DFT results

## zero-bias MIM junction of FE Hf0.5Zr0.5O2(001) (Pca2_1) with W(110) on both sides, 8 cation planes thick, ordered alloy, bcc W strained to fit the film, abrupt single-domain model, polarization counted from cubic fluorite, with 1/2 F added for each outermost cation at its top interface, polarized toward the top interface, at the interface that the polarization points toward
r2SCAN+rVV10 results
remark: not checked against measurements; the film reconstructed here
areal density of contacts between oxygen in the film and tungsten in the electrode: 13.9 per nm²
shortest O(film)–W(electrode) distance: 2.04 angstrom
average length of interfacial contacts between O atoms of the film and W atoms of the electrode: 2.18 angstrom
areal density of contacts between zirconium in the film and tungsten in the electrode: 13.9 per nm²
shortest Zr(film)–W(electrode) distance: 2.92 angstrom
average length of interfacial contacts between Zr atoms of the film and W atoms of the electrode: 3.31 angstrom